With r2SCANh, we obtain for Au2Cl4Mg (P2/m) a calculated minimum direct band gap of 4.13 eV, a ρ of 4.70 g cm⁻³ and a decomposition energy ΔEd (compound minus competing phases) of 76 meV/atom. With DFT-HSE06, we obtain for AsCsSe2 (P21/c) a calculated minimum direct band gap of 1.72 eV and a calculated band-gap energy (incl. SOC) of 1.54 eV. With DFT-HSE06, we obtain for MgHfTe3 (R-3) a calculated minimum direct band gap of 1.60 eV. Calculations on AsBiH4Si4 (R3m) with HSE06+D3 yield a calculated minimum direct band gap of 1.92 eV, a calculated band-gap energy (incl. SOC) of 1.29 eV, a ρ of 3.66 g cm⁻³ and a decomposition energy ΔEd (compound minus competing phases) of 126 meV/atom. With r2SCAN+U, we obtain for NaMo2(PO4)3 (C2) a calculated minimum direct band gap of 1.55 eV. With DFT-HSE06, we obtain for F6Mg2Sr (P-31m) a calculated minimum direct band gap of 9.48 eV. With DFT-HSE06, we obtain for ZnAl3GeN5 (P1) a calculated minimum direct band gap of 4.25 eV. With DFT-HSE06, we obtain for GeNa2O5Ti (P4/nmm) a calculated minimum direct band gap of 5.56 eV, a calculated band-gap energy (incl. SOC) of 5.37 eV, a ρ of 3.59 g cm⁻³ and a decomposition energy ΔEd (compound minus competing phases) of -19 meV/atom. In the lab, it shows a density of 3.56 g/cm³ (single crystal, X-ray density, X-ray diffraction).